r²SCAN+rVV10 predicts that an iron adatom on iridium (111) (unreacted with the surface) (remark: this method missed its lab check) has a single-atom adsorption strength relative to the gas-phase atom (higher = more strongly bound) of 4.51 eV.

DFT-PBEsol predicts that a single Sb adatom on clean TaC(100) (unreacted with the surface) (remark: the same calculation in r2SCAN+rVV10 missed its lab check) has a single-atom adsorption strength relative to the gas-phase atom (higher = more strongly bound) of 3.60 eV.

rev-vdW-DF2 gives a single Ti adatom on monolayer MoTe2 (unreacted with the surface) (remark: the same calculation in r2SCAN+rVV10 missed its lab check) a single-atom adsorption strength relative to the gas-phase atom (higher = more strongly bound) of 2.02 eV.

RPBE gives an isolated Mg adatom on O-terminated TiN(111) (a full O monolayer in place of the next N layer) (unreacted with the surface) (remark: the same calculation in r2SCAN+rVV10 missed its lab check; an idealized termination) a single-atom adsorption strength relative to the gas-phase atom (higher = more strongly bound) of 2.04 eV.

r²SCAN+rVV10 gives one Mn adatom on unpassivated Si(100) with buckled Si–Si dimers in a p(2×2) arrangement (unreacted with the surface) (remark: this method missed its lab check; the intact adatom is only metastable) a single-atom adsorption strength relative to the gas-phase atom (higher = more strongly bound) of 3.01 eV.